According to ωB97M-V/SMD//B3LYP-D4 with no outer waters, TeO2(C2H4NO2)2(OH)⁻ (aq) (distorted octahedral, singlet, ligand bound by 2 amine N and 1 carboxyl O; ligand, in any protonation state: glycinate) has a Wiberg bond order from Te to the ligand's carboxyl O of 0.37, a lowest Wiberg bond order from Te to the ligand's amine N of 0.38, a highest Wiberg bond order from Te to the ligand's amine N of 0.40, a lowest Wiberg bond order from Te to oxo of 0.93, a highest Wiberg bond order from Te to oxo of 0.96 and a Wiberg bond order from Te to hydroxide of 0.57.